Calculated properties

According to ωB97X-D3(BJ), gaseous Sc(OH)2⁺ (singlet, cation of: dihydroxoscandium) has a distance from the scandium centre to a ligand oxygen atom of 1.795 Å and an angle between two Sc–O bonds of 122 °.
At the ωB97X-D3(BJ) level, gaseous Sc(OMe)2⁻ (singlet, anion of: dimethoxoscandium) shows a distance from the scandium centre to a ligand oxygen atom of 1.889 Å and an angle between two Sc–O bonds of 129 °.
At the ωB97X-D3(BJ) level, gaseous Sc(OH)2 (name: dihydroxoscandium) shows a distance from the scandium centre to a ligand oxygen atom of 1.863 Å and an angle between two Sc–O bonds of 132 °.